Computed values

Crystal & Symmetry & System & Theory & Remark & Result \\
\hline
pristine NiAl (110) facet & - & F atom (bonded to Ta, and to Al of the surface; one of 2 alike) of intact adsorbed TaF5, surface coverage 1.08 nm⁻² & r2SCAN on r2SCAN+rVV10 geometries & - & ground-state Bader charge of F -0.86 e; Q_Bader of F (final state, incl. core-hole charge) -0.10 e; gain in QTAIM electron population of the adsorbate due to the core hole (exaggerates the charge transfer) 0.47 \\
(2×1)-reconstructed Si(100) with each dimer capped by one OH and one H (OH groups all on the same side of the row) & - & full inhibitor layer of aniline (bound by aniline → C6H6N* + H*, opening a bond of the surface), inhibitor coverage 2.5 nm⁻² (molecules), 1.18 nm² cell & ωB97M-V//r2SCAN+rVV10 & r2SCAN+rVV10 missed its lab check on layers' densities and losses; this layer may not form & mean ΔE_rxn per molecule -1.00 eV; reaction energy of putting back the most weakly held molecule -0.81 eV \\
wurtzite AlN with Mg on 16.7% of the cation sites and Hf on 16.7% of the cation sites & - & (0001) film at +3% biaxial strain, one quasi-random Al32Mg8Hf8N48 cell & LDA & the same calculation in r2SCAN+rVV10 missed its lab check & kt^2 45.0 % \\
gas-phase reaction BF2Cl → BF2 + Cl & - & - & a collision-limit estimate on CCSD(T)//PBE0-D3(BJ) & not checked against measurements & upper-limit estimate of log10(k∞ / s⁻¹) at T = 200 °C -38.7; upper-limit estimate of log10(k∞ / s⁻¹) at T = 300 °C -29.0; upper-limit estimate of log10(k∞ / s⁻¹) at T = 400 °C -22.2 \\
reaction cyclo[C(CH2CH3)(SiCl2)CHCHCHCH]* → cyclo[C(CH2CH3)(SiCl)CHCHCHCH]* + Cl* on Si-terminated CoSi2(111) & - & - & rev-vdW-DF2 & not checked against measurements & reaction energy E_rxn, non-interacting separate adsorbates 0.04 eV \\
Si2H6 on H-terminated 4H-SiC(0001), all top-layer Si dangling bonds capped by H & - & adsorbed without dissociation, 1.02/nm² & RPBE-D3//r2SCAN+rVV10 & not checked against measurements & adsorption energy (negative if bound) -0.24 eV \\
CH3CH(CH3)OH* → CH3CH(CH3)O* + H* on Mo(110) & - & - & RPBE//rev-vdW-DF2 & - & activation energy from the adsorbed reactant 0.37 eV; transition-state level on the energy profile, with the gas-phase reactant as zero 0.24 eV \\
AlN(0001) fully covered by NH2 and NH3 in a 3:1 ratio, one per top Al site & - & reaction Mo(MeCp)(CO)2(NO) → Mo(MeCp)(CO)(NO)* + CO (Mo(MeCp)(CO)2(NO) = dicarbonyl(methylcyclopentadienyl)(nitrosyl)molybdenum), lateral cell area 1.00 nm², under 10 Pa of gas & transition-state theory on optB88-vdW//r2SCAN+rVV10 & r2SCAN+rVV10 missed its lab check on sticking probabilities; the polar slab has an unscreened field & Arrhenius activation energy of the reaction from the adsorbed state at 250 °C 1.66 eV; decadic logarithm of the rate coefficient in s⁻¹ for reaction out of the adsorbed state at 250 °C -3.2; common logarithm of the rate coefficient for the reverse process (per second) at 250 °C 6.3; log10 of the probability of reaction per gas-surface collision at 250 °C -14.0 \\
fluorinated (110) face of rutile-phase SnO2 carrying 9.3 fluorine atoms per square nanometer & - & reaction Sn* + F* + SiH4(g) → SnH* + SiH3F(g) at a top Sn atom (originally bonded to 5 O and 1 F), 1.29 nm^2 surface supercell & RPBE//r2SCAN+rVV10 & not checked against measurements; a state may be metastable; sensitive to the slab's thickness & ligand uptake energy (negative = exothermic) -0.72 eV \\
MgAl2O4 spinel & Fd-3m & interstitial B & r2SCAN with HSE06 band edges & a lower state may be missing; a charge may not be stable; the host's gap may be too narrow & transition level ε(-/2-) measured from the VBM 6.95 eV; transition level ε(-/2-) measured down from the CBM 0.23 eV \\
m-ZrO2 & - & Ru(Zr), at the chemical-potential limit giving the lowest formation energy, Δμ(Ru) = 0 eV, Δμ(Zr) = -7.65 eV (elemental references) & r2SCAN with HSE06 band edges & not checked against measurements & formation energy at the VBM for charge state -3 13.03 eV; formation energy with the Fermi level at midgap 1.45 eV \\
a-In–Ga–Zn–O with cation ratio In:Ga:Zn = 1:3:6 & - & Ga atom (with a share of the trapped electrons; neighbours O at 1.88, 1.88 and 1.91 Å; nearest metal Ga at 2.53 Å; 1.62 Å from the defect) at an O vacancy (charge 0; the missing O was bonded to 1 In, 2 Ga and 1 Zn; nearest metals Ga at 1.6 Å, Ga at 1.7 Å, Zn at 1.8 Å, In at 2.8 Å and Ga at 3.2 Å) & LAK on r2SCAN geometries & such values missed their lab check; a learned potential made the glass & C_Q(⁷¹Ga) -9.6 MHz; EFG asymmetry parameter η 0.60 \\
amorphous SiO2 film surface with an areal OH density of 4.1/nm² & - & reaction O-H* + Hf(NMe2)4 → O-Hf(NMe2)3* + HNMe2 (Hf(NMe2)4 = tetrakis(dimethylamido)hafnium) at a full inhibitor layer of 2,2,6,6-tetramethyl-3,5-heptanedione (enol) (bound by Hthd + OH* → C11H19O2* + H2O; 1.4 per nm²), less one molecule per cell,, simulation cell cross-section 1.45 nm² & r2SCAN+rVV10 & not checked against measurements; one patch of a glass that a learned potential made; other bonds change too; the slab has a lower form & ΔE_rxn (separated reactants → adsorbed products) -3.58 eV; overall energy change of reaction from isolated reactants to isolated products -1.64 eV \\
vapor-phase abstraction reaction of Ga(CH3)3 with chlorine atoms producing Ga(CH2)(CH3)2 and HCl & - & - & transition-state theory with Eckart tunneling on r2SCAN-D4//ωB97X-D3(BJ) & overstated, as the saddle lies below the reactants; the pair may be trapped as a complex & log10(k∞/cm³ molecule⁻¹ s⁻¹) at 100 °C -9.4; log10(k∞/cm³ molecule⁻¹ s⁻¹) at 200 °C -9.3; log10(k∞/cm³ molecule⁻¹ s⁻¹) at 300 °C -9.3; log10(k∞/cm³ molecule⁻¹ s⁻¹) at 400 °C -9.2 \\
TiBr4 on clean Co(0001) & - & adsorbed without dissociation, 1.19/nm² & r2SCAN+rVV10 & - & q_ads (Bader, net) -0.64 e; adsorbate-induced work-function shift, Δφ -0.38 eV; adsorbate magnetic moment, Hirshfeld spin analysis, magnitude 0.62 μ_B \\
gas-phase reaction Si(vinyl)F3 → SiF3 + vinyl & - & - & PBE0-D3(BJ) & not checked against measurements & bond dissociation enthalpy (BDE) at 298 K 435.1 kJ mol⁻¹; entropy change of the reaction at 298 K and 1 bar 175 J/(mol K) \\